Calculated properties

When Mg1 N3 O9 (space group Cc) is calculated with DFT (r2SCAN), the mean Bader effective charge QB of Mg is 1.79 e, the mean Bader effective charge QB of N is 0.95 e and the mean Bader effective charge QB of O is -0.52 e.

When HfV4W intermetallic (space group F-43m) is calculated with DFT (r2SCAN), the mean Bader effective charge QB of Hf is 1.26 e, the mean Bader effective charge QB of V is -0.01 e and the mean Bader effective charge QB of W is -1.23 e.

When C11H13N3O9Zn (space group P-1) is calculated with r2SCAN+rVV10, the mean Bader effective charge QB of N is -1.00 e, the mean Bader effective charge QB of H is 0.44 e, the mean Bader effective charge QB of Zn is 1.36 e, the mean Bader effective charge QB of C is 0.66 e and the mean Bader effective charge QB of O is -1.26 e.

We ran DFT (r2SCAN) on lanthanum zinc arsenide (LaZn2As2) (space group P-3m1) and found that its mean Bader effective charge QB of La is 1.53 e, its mean Bader effective charge QB of Zn is 0.46 e and its mean Bader effective charge QB of As is -1.22 e.

We ran DFT (r2SCAN) on CaScSn intermetallic (space group P4/nmm) and found that its mean Bader effective charge QB of Ca is 1.36 e, its mean Bader effective charge QB of Sc is 1.23 e and its mean Bader effective charge QB of Sn is -2.59 e.

We ran r2SCAN+rVV10 on rubidium lead plutonium telluride (Rb2PbPuTe4) (space group P2/m) and found that its mean Bader effective charge QB of Rb is 0.78 e, its mean Bader effective charge QB of Pb is 0.79 e, its mean Bader effective charge QB of Pu is 1.65 e and its mean Bader effective charge QB of Te is -1.00 e.

When Li1 O4 Si1 Y1 (space group P21/c) is calculated with DFT (r2SCAN), the mean Bader effective charge QB of Li is 0.90 e, the mean Bader effective charge QB of Y is 2.29 e, the mean Bader effective charge QB of Si is 3.30 e and the mean Bader effective charge QB of O is -1.62 e.

When SnN2 (space group Pa-3) is calculated with DFT (r2SCAN), the mean Bader effective charge QB of Sn is 2.16 e and the mean Bader effective charge QB of N is -1.08 e.

When Mg13Al14 intermetallic (space group Im-3m) is calculated with DFT (r2SCAN), the mean Bader effective charge QB of Mg is 1.41 e and the mean Bader effective charge QB of Al is -0.93 e.

We ran r2SCAN+U on cerium yttrium chloride (CeYCl5) (space group P21/m) and found that its mean Bader effective charge QB of Ce is 1.82 e, its mean Bader effective charge QB of Y is 1.98 e and its mean Bader effective charge QB of Cl is -0.76 e.

We ran DFT (r2SCAN) on Pd3Cd intermetallic (space group I4/mmm) and found that its mean Bader effective charge QB of Pd is -0.18 e and its mean Bader effective charge QB of Cd is 0.54 e.

When Sc2AuZn intermetallic (space group Fm-3m) is calculated with DFT (r2SCAN), the mean Bader effective charge QB of Sc is 1.58 e, the mean Bader effective charge QB of Au is -2.16 e and the mean Bader effective charge QB of Zn is -0.99 e.

We ran DFT (r2SCAN) on FeRhAl2 intermetallic (space group P4/mmm) and found that its mean Bader effective charge QB of Fe is -1.19 e, its mean Bader effective charge QB of Rh is -2.47 e and its mean Bader effective charge QB of Al is 1.83 e.

We ran DFT (r2SCAN) on Nb2W3Mo6 (space group C2/m) and found that its mean Bader effective charge QB of Nb is 0.54 e, its mean Bader effective charge QB of W is -0.32 e and its mean Bader effective charge QB of Mo is -0.02 e.

We ran DFT (r2SCAN) on Ni5Cu2Zn4 intermetallic (space group P-1) and found that its mean Bader effective charge QB of Ni is -0.17 e, its mean Bader effective charge QB of Cu is -0.04 e and its mean Bader effective charge QB of Zn is 0.23 e.

We ran DFT (r2SCAN) on Rb2LiCuCl6 (space group Fm-3m) and found that its mean Bader effective charge QB of Rb is 0.88 e, its mean Bader effective charge QB of Li is 0.92 e, its mean Bader effective charge QB of Cu is 1.17 e and its mean Bader effective charge QB of Cl is -0.64 e.

When rubidium calcium thorium selenide (Rb2CaThSe4) (space group P2/m) is calculated with r2SCAN+rVV10, the mean Bader effective charge QB of Rb is 0.79 e, the mean Bader effective charge QB of Ca is 1.51 e, the mean Bader effective charge QB of Th is 2.26 e and the mean Bader effective charge QB of Se is -1.34 e.

We ran DFT (r2SCAN) on silver palladium vanadium sulfide (AgPdV2S4) (space group P-3m1) and found that its mean Bader effective charge QB of Ag is 0.30 e, its mean Bader effective charge QB of Pd is 0.18 e, its mean Bader effective charge QB of V is 1.42 e and its mean Bader effective charge QB of S is -0.83 e.

We ran DFT (r2SCAN) on SrMgPd intermetallic (space group P-62m) and found that its mean Bader effective charge QB of Sr is 1.27 e, its mean Bader effective charge QB of Mg is 1.16 e and its mean Bader effective charge QB of Pd is -2.43 e.

When samarium rhenium oxide (Sm3ReO7) (space group Amm2) is calculated with DFT (r2SCAN), the mean Bader effective charge QB of Sm is 2.21 e, the mean Bader effective charge QB of Re is 2.56 e and the mean Bader effective charge QB of O is -1.31 e.

When potassium hafnium telluride (KHf2Te4) (space group C2/m) is calculated with r2SCAN+rVV10, the mean Bader effective charge QB of K is 0.80 e, the mean Bader effective charge QB of Hf is 1.76 e and the mean Bader effective charge QB of Te is -1.08 e.

We ran r2SCAN+rVV10 on Br1 Cl5 Cs2 Pd1 (space group I4mm) and found that its mean Bader effective charge QB of Cs is 0.87 e, its mean Bader effective charge QB of Pd is 0.99 e, its mean Bader effective charge QB of Br is -0.35 e and its mean Bader effective charge QB of Cl is -0.47 e.

When rubidium indium oxide (Rb3InO3) (space group C2/m) is calculated with DFT (r2SCAN), the mean Bader effective charge QB of Rb is 0.82 e, the mean Bader effective charge QB of In is 1.65 e and the mean Bader effective charge QB of O is -1.37 e.

We ran DFT (r2SCAN) on CaPdAl3 intermetallic (space group P21/m) and found that its mean Bader effective charge QB of Ca is 1.32 e, its mean Bader effective charge QB of Pd is -3.30 e and its mean Bader effective charge QB of Al is 0.66 e.

We ran DFT (r2SCAN) on Ca5Pd2Au2 (space group Cmce) and found that its mean Bader effective charge QB of Ca is 1.34 e, its mean Bader effective charge QB of Pd is -1.70 e and its mean Bader effective charge QB of Au is -1.65 e.

We ran DFT (r2SCAN) on calcium copper silver arsenide (Ca2Cu3AgAs4) (space group P-4m2) and found that its mean Bader effective charge QB of Ca is 1.45 e, its mean Bader effective charge QB of Cu is 0.05 e, its mean Bader effective charge QB of Ag is -0.07 e and its mean Bader effective charge QB of As is -0.75 e.

We ran DFT (r2SCAN) on strontium copper nitride (Sr6Cu3N5) (space group P42mc) and found that its mean Bader effective charge QB of Sr is 1.41 e, its mean Bader effective charge QB of Cu is 0.08 e and its mean Bader effective charge QB of N is -1.74 e.

We ran DFT (r2SCAN) on Y2MnO2Se2 (space group P-4m2) and found that its mean Bader effective charge QB of Y is 2.16 e, its mean Bader effective charge QB of Mn is 1.08 e, its mean Bader effective charge QB of O is -1.42 e and its mean Bader effective charge QB of Se is -1.28 e.

When V6RhAl (space group Pm-3) is calculated with DFT (r2SCAN), the mean Bader effective charge QB of V is 0.38 e, the mean Bader effective charge QB of Rh is -2.03 e and the mean Bader effective charge QB of Al is -0.28 e.

When As1 Nb1 O4 (space group Pnna) is calculated with DFT (r2SCAN), the mean Bader effective charge QB of Nb is 2.90 e, the mean Bader effective charge QB of As is 1.86 e and the mean Bader effective charge QB of O is -1.19 e.

We ran DFT (r2SCAN) on Mn2Fe (space group Cmcm) and found that its mean Bader effective charge QB of Mn is 0.07 e and its mean Bader effective charge QB of Fe is -0.14 e.

We ran DFT (r2SCAN) on NiPd5Pt2 (space group I4/mmm) and found that its mean Bader effective charge QB of Ni is 0.39 e, its mean Bader effective charge QB of Pd is -0.02 e and its mean Bader effective charge QB of Pt is -0.15 e.